Within G0W0@ωB97X-D3(BJ)//ωB97X-D3(BJ), gaseous CHBr (name: bromomethylene) (remark: not checked against measurements; a ground state's spin is unsure) is found to have a binding energy of occupied level 5, counted from the highest, with levels of like energy grouped of 20.7 eV and a binding energy of occupied level 6, counted from the highest, with levels of like energy grouped of 26.3 eV.